SnHg₃S₄ (space group P4̄3m) by hybrid DFT (HSE06) → unit-cell edge length a 6.060 angstrom, mass per unit volume 6.334 g/cm³, average nearest-neighbour interatomic distance 2.605 angstrom, shortest center-to-vertex distance in the Sn coordination polyhedron 2.755 angstrom, maximum first-shell Sn–neighbour separation r_max 2.755 angstrom
In₄NAsSb₂ (space group P3m1) by DFT (r2SCAN) → unit-cell edge length a 4.266 angstrom, lattice parameter c 14.33 angstrom, mass per unit volume 5.821 g/cm³, average nearest-neighbour interatomic distance 2.527 angstrom
PdPtCu₄Zn₆ (space group I4/mmm) by vdW-DF3-opt1 → density of electronic states g(E) within roughly 0.4 eV on either side of the Fermi level 0.301 states/eV per atom
BiCrCl₆ (space group C2) by rVV10 → net spin moment 0.4 μB/atom
CaCuO₂ (space group P2₁/m), external pressure of 2 GPa by DFT (r2SCAN) → computed E_g 0.0 eV; vs lab value: CaCuO2 (P4/mmm) at ambient pressure: band gap 1.5 eV
Sc₄InN₅ (space group I4/m) by MACE-MPA-0 (machine-learned potential) → elastic stiffness c44 151.9 GPa, VRH Poisson's ratio 0.198, longitudinal wave speed c_L in a polycrystal 8.448 km s⁻¹, speed of sound (shear waves, polycrystal) 5.184 km s⁻¹, elastic Debye temperature θ_D 750.4 K
NiCo₆Ge (space group P6̄m2), +0.75% biaxial strain parallel to (0001) by hybrid DFT (HSE06) → computed E_g 0.0 eV
Ga₂Al₂BAs₅ (space group P1), P1 chemical order, 63% hetero-pairs by DFT-PBEsol (remark: doubtful: it relaxed to a cell whose proportions differ from the given one's by over 8%) → computed E_g 0.7 eV
K₃NaAg₂SbBi (space group Imm2) by MN12-SX → computed E_g 1.4 eV
ScZnAlSn (space group Pmmm) by DFT-PBEsol → enthalpy of formation -0.4 eV/atom
CrBiS2 (space group C2/m) by r2SCAN+rVV10 → net spin moment 0.0 μB/atom
BaIrCu₂ (space group R3̄m) by PET-OMat-S (machine-learned potential) → bulk modulus K 67 GPa